monoclinic CaSrSb2O2Se3 (Cm)
functional: SCAN
cell volume per atom: 23 Å^3/atom

triclinic In2NAs (P1), neutral F interstitial, 24-atom cell
functional: vdW-DF2
calculated occupied-unoccupied gap: 0.000 eV

orthorhombic AgHS (Aem2)
functional: r²SCAN+D3(BJ)
calculated direct gap Eg,dir: 2.629 eV

cubic Pb3ScBa4O12 (Im-3m), As atom occupying a Pb lattice site, 1 in 6
functional: DFT (PBEsol)
substitutional energy: -3.2 eV

AlHf2C MAX phase
functional: r²SCAN+D3(BJ)
density of states N(E) averaged over approximately EF ± 0.2 eV: 0.285 states/eV per atom

Li2SeI6 (R-3), sheet, 1 layer
functional: PBEsol+D3(BJ)
EA: 4.4 eV

Zr6Ru5Pd (C2/m)
functional: r²SCAN-L
density of states N(E) averaged over approximately EF ± 0.4 eV: 0.582 states/eV per atom

monoclinic V2Mg2O7 (C2/m), (110) surface, 15.1 Å film
functional: r²SCAN+D3(BJ)
EA: 4.8 eV